First-principles data

Crystal  Space group  System  Theory  Calculated electronic band gap [eV]
Mg4Co  C2/c  (001) surface, 3.9 Å film  HISS  0.00